Calculated properties

Li3MnGe4As2 (Pmmn) / r2SCAN / ρ_calc 4.28 g/cm^3 / formation energy with respect to competing phases 144 meV per atom / cohesive energy 3.22 eV/atom / density of states at the Fermi level 0.13 per eV per atom
nickel indium carbide NiInC (P3m1, #156) / r2SCAN / ρ_calc 6.97 g/cm^3 / formation energy with respect to competing phases 82 meV per atom / cohesive energy 4.95 eV/atom / density of states at the Fermi level 0.29 per eV per atom
FeRhO6S (Fddd, #70) / r2SCAN+U+rVV10 / ρ_calc 4.61 g/cm^3 / formation energy with respect to competing phases 152 meV per atom
nickel orthotitanate (Cmmm, #65) / r2SCAN+U / ρ_calc 5.17 g/cm^3
Co10Ge3Si3 (P-62m, #189) / r2SCAN / ρ_calc 8.03 g/cm^3 / cohesive energy 4.67 eV/atom / density of states at the Fermi level 0.517 per eV per atom
sodium manganese aluminum oxide NaMnAlO3 (R3m, #160) / r2SCAN+U / ρ_calc 4.08 g/cm^3 / formation energy with respect to competing phases 92 meV per atom
manganese cobalt rhodium antimonide MnCoRhSb (F-43m, #216) / r2SCAN / ρ_calc 9.58 g/cm^3 / formation energy with respect to competing phases 49 meV per atom / cohesive energy 4.31 eV/atom / density of states at the Fermi level 0.19 per eV per atom
MnSO5H (C2/c, #15) / r2SCAN+U / ρ_calc 3.16 g/cm^3 / formation energy with respect to competing phases -17 meV per atom